Simulation summary

1. In at the Σ9 (111)/(-1-15) asymmetric [1-10] tilt boundary of an fcc Cu bicrystal, A = 1.00 nm² per solute: RPBE (remark: the same calculation in r2SCAN missed its lab check) segregation energy from a substitutional site in bulk Cu (negative if bound) (most stable site) -0.55 eV